DFT results

Task: estimate the DFT (PBEsol) result for SnMo₃S₂Se₆ (space group P3m1, trigonal).
Answer: electronic density of states near the Fermi level (within about 0.4 eV) 0.187 states/eV per atom

Q: What does r2SCAN+SOC give for Zr2SSe2Te (space group P3m1)?
A: The electronic density of states near the Fermi level (within about 0.2 eV) is 0.154 states/eV per atom.

Task: estimate the r2SCAN meta-GGA result for Nb₂MoCu (space group P4/mmm, tetragonal).
Answer: basal-plane resistivity due to electron-phonon scattering at room temperature 26.81 μΩ-cm, phonon contribution to the c-axis resistivity at room temperature 24.49 μΩ-cm, electron-phonon mass enhancement parameter λ 0.614 and electron MFP at room temperature 4.096 nm

Task: estimate the GAM result for LiRuIn2 (space group Fm-3m) (remark: without LO-TO splitting).
Answer: highest-frequency Γ mode without LO–TO splitting 376 cm⁻¹

Task: estimate the r2SCAN meta-GGA result for ordered NaBr₀.₅Cl₀.₅ (space group P4/nmm, tetragonal) ((4,4) superlattice).
Answer: V/N 24.0 Å³/atom

Q: What does rVV10 give for Hf₃Te₅Se (space group R3, rhombohedral)?
A: The V/N is 30.6 Å³/atom.

Task: estimate the r2SCAN meta-GGA result for FeNi4 (space group Immm) (+1.5% biaxial strain in the (100) plane).
Answer: longest Ni–X distance (X = first-shell neighbor) 2.560 angstrom and lattice strain perpendicular to the (100) planes -0.921 %

Task: estimate the HSE06 hybrid DFT result for CaYAgSe₃ (space group Cmcm, orthorhombic) (in the unit cell of SrYAgSe₃).
Answer: mean NN distance 2.740 angstrom and average of the 6 shortest interatomic distances from the Ca site 3.156 angstrom

Task: estimate the r2SCAN meta-GGA result for TiNiCuAl (space group F4̄3m, cubic) (+1% equibiaxial strain in (001)).
Answer: lowest q = 0 optical phonon frequency ν_opt (minus sign if imaginary) 129.3 cm⁻¹

Task: estimate the rVV10 result for VWS₄ (space group Amm2, orthorhombic) (in the unit cell of NbWS₄) (remark: without LO-TO splitting).
Answer: highest-frequency Γ mode without LO–TO splitting 394 cm⁻¹

Task: estimate the r2SCAN+rVV10 result for LuCo₂B₂ (space group Fddd, orthorhombic).
Answer: electronic density of states near the Fermi level (within about 0.2 eV) 0.398 states/eV per atom

Task: estimate the PET-OMat-S (machine-learned potential) result for Au2AgSb2Sn (space group P-4m2).
Answer: lowest q = 0 optical phonon frequency ν_opt (minus sign if imaginary) 28.03 cm⁻¹